Calculated properties

rev-vdW-DF2//r²SCAN+rVV10 predicts that the etch step (*O)2SiF2 + HCOOH(g) → (*O)SiF2(OCHO) + *OH (HCOOH breaking the Si-O back bond) on α-quartz SiO2(0001) with 9.7 Q2 silanols (OH groups) per nm² (in-plane supercell area: 1.44 nm2) (remark: r2SCAN+rVV10 missed its lab check on barriers) has an E(TS) − E(adsorbed state) of 1.89 eV, a transition-state energy relative to the separated reactants of 1.18 eV and a reverse activation barrier, E_a,rev of 0.45 eV. RPBE//r²SCAN+rVV10 predicts that the etch step (*Si)3SiCl + HCl(g) → (*Si)2SiCl2 + *SiH (HCl breaking the Si-Si back bond) on Si(111) with a full layer of Cl, one on each top Si atom (in-plane supercell area: 1.15 nm2) (remark: r2SCAN+rVV10 missed its lab check on barriers; other bonds change too) has an E(TS) − E(adsorbed state) of 3.54 eV, a transition-state energy relative to the separated reactants of 3.59 eV, a reverse activation barrier, E_a,rev of 1.53 eV and a largest cumulative energy rise between any state and a later one on the reaction pathway of 3.59 eV.